DFT results

Calculations on Pt substituting for Ir in SrLaIr2Ga2 in P-3m1 (1 in 8) with MACE-MPA-0 (machine-learned potential) yield a substitutional energy of -0.88 eV. Calculations on the (100) surface of In5PAs4 in I4/mmm (7.9 Å film) with HSE06 (remark: doubtful) yield a workfunction of 4.87 eV. With SCAN+rVV10, we obtain for neutral Li_i in orthorhombic Cd3STe2 in Imm2 (30-atom host supercell, chemical potentials taken from the elemental phases) (remark: doubtful: it includes the strain energy of another functional's geometry) an E_form of -0.26 eV. Calculations on neutral V_Nb in tetragonal Ti2NbPd in P4/mmm (32-atom host supercell, chemical potentials taken from the elemental phases) with PBEsol yield an E_form of 2.64 eV. With r²SCAN+rVV10, we obtain for Zn substituting for Al in In3Al2P5 in C2/m (1 in 6) a substitutional energy of 1.05 eV. With mBEEF, we obtain for monoclinic Ba2GeAs2 in P2_1/c a median photon energy hν for optical transitions of 3.444 eV. Calculations on Na_Cr in C15 NbCr2 in Fd-3m (1 in every 16 substituted) with LDA yield a DOS near E_F (about ±0.4 eV) of 0.990 states/eV per atom. With PBEsol, we obtain for the (0001) trigonal Mn2PtNi9 surface in P-3m1 (18.4 Å thick) a net magnetization of 1.05 μB/atom. Calculations on monoclinic HfTa2WC4 in P2/m with r2SCAN yield a heat of formation of -0.63 eV atom⁻¹. Calculations on tetragonal Ru2Co3Al5 in P4/mmm with PET-OMat-S (machine-learned potential) yield an average volume per atom of 12.5 Å^3/atom. Calculations on the (100) tetragonal NbCu2 surface in I4/mmm (5.4 Å thick) with r2SCAN yield a workfunction of 4.31 eV. With HSE06, we obtain for tetragonal Li4NpO5 in I4/m a net magnetization of 0.10 μB/atom. Calculations on Hg_In in cubic Ba2InSbO6 in Fm-3m (1 in every 4 substituted) with GAM yield a maximum atom-resolved spin moment of 0.076 μB. Calculations on trigonal RuRhCo in P3m1 with HSE06 yield a maximum atom-resolved spin moment of 2.224 μB. When PtMn (P4/mmm) is measured, the ordered moment is 4.3 μB (for Mn, neutron diffraction). With HSE06, we obtain for PtMn in P4/mmm (remark: doubtful: the run may have ended in a false, metastable or unconverged electronic or spin state) a DOS near E_F (about ±0.4 eV) of 0.283 states/eV per atom and a maximum atom-resolved spin moment of 4.258 μB. Calculations on orthorhombic ordered Ba0.5Ca0.5Pb2 in Pnma with PET-MAD-S 1.6 (machine-learned potential) yield an average volume per atom of 33.8 Å^3/atom. Calculations on the (010) orthorhombic TiTa2Mo surface in Immm (4.6 Å thick) with HSE06 yield a workfunction of 4.65 eV. Calculations on the (100) tetragonal Ag2Cu3 surface in P4/mmm (4.2 Å thick) with LDA (remark: doubtful: it includes the strain energy of another functional's geometry) yield a surface energy γ of 1.67 J m-2. Calculations on Sr4CrFeO6 in C2/m with PBEsol (remark: not the ground state; doubtful: the cell and its end members may not have kept one structure) yield a mixing enthalpy with respect to Immm Sr2FeO3 and Immm Sr2CrO3 of 21.23 meV atom⁻¹. Calculations on a neutral In-on-Tl antisite in RbTlIn2I4 in P2/m (32-atom cell) with r2SCAN yield a theoretical largest gap near E_F of 2.124 eV and a theoretical energy gap between occupied and unoccupied states of 2.124 eV. With LDA+U, we obtain for trigonal Sr2LaFe3O9 in P-3m1 a net magnetization of 0.87 μB/atom. Calculations on a neutral O vacancy (4-fold site) in LiO2 in P21/c (24-atom cell) with r2SCAN yield a theoretical largest gap near E_F of 4.212 eV and a theoretical energy gap between occupied and unoccupied states of 0.000 eV. With SevenNet-0 (machine-learned potential), we obtain for the (101) tetragonal ordered In0.5Ga0.5Te surface in I4/mcm (5.2 Å thick) a surface energy γ of 0.10 J m-2. With r²SCAN+D3(BJ), we obtain for a 2D slab of hexagonal Ni2AsSe2 in P6_3/mmc (1L nanosheet) a heat of formation of -0.27 eV atom⁻¹. With LDA, we obtain for neutral Si_i in orthorhombic CoNi3Si8 in Cmmm (24-atom simulation cell) a DOS near E_F (about ±0.4 eV) of 0.293 states/eV per atom. Calculations on the (001) tetragonal HgCd2 surface in I4/mmm (4.3 Å thick) with r2SCAN yield a workfunction of 4.25 eV. Calculations on neutral V_Ni in hexagonal LaScNiP2 in P6_3mc (30-atom simulation cell) with r2SCAN (remark: doubtful: the average over energy may be far from the value at the Fermi level itself, and can even change the other way) yield a DOS near E_F (about ±0.4 eV) of 0.203 states/eV per atom. Calculations on neutral V_W in tetragonal Ta2WSi2 in P4/mbm (30-atom simulation cell) with HSE12s yield a DOS near E_F (about ±0.4 eV) of 0.429 states/eV per atom. Calculations on the (11-20) rhombohedral LiN3 surface in R-3m (4.9 Å thick) with GW (G0W0 from r²SCAN) (remark: doubtful) yield a theoretical lowest direct bandgap of 8.362 eV. With r2SCAN, we obtain for Al substituting for Si in Mg2SiO4 in Fddd (1 in 4) a M_tot per cell of 1 μB and a maximum atom-resolved spin moment of 0.149 μB. Calculations on the (11-20) surface of BaSrAu4 in P6/mmm (9.5 Å film) with PBEsol yield a theoretical band gap of 0.00 eV. Calculations on the (110) surface of IrPdSi2 in Pmc21 (9.0 Å film) with HSE06 (remark: doubtful: it includes the strain energy of another functional's geometry) yield a surface energy γ of 1.63 J m-2.